DFT results

r²SCAN+rVV10 run on clean wurtzite ZnO(10-10), surface Zn atom (bonded to 3 O, and to Cl of the adsorbate; 0.1 Å below the adsorbate-free surface's top heavy atom) beside the adsorbed product of the step TiCl3* → TiCl2* + Cl* (earlier: TiCl4 dissociates at its bond to Cl), coverage 0.75 per nm² (remark: the product may have lower forms) finished: distance from Zn to its nearest bonded O neighbour = 1.91 angstrom, longest Zn–O bond length = 1.97 angstrom, substrate–adsorbate bond distance d(Zn–Cl) = 2.48 angstrom